Simulation summary

Calculations on an aluminum-for-titanium substitution (AlTi) in anatase (TiO$_{2}$) (total magnetic moment 1 μB for q = 0 and 0 μB for q = -1) with HSE06 (remark: the same atoms are lower as another defect; the host also self-traps holes; such energies were too low in their lab check) yield an E$_{opt}$ (vertical), hole photoionization to the valence band from charge 0 of 2.34 eV.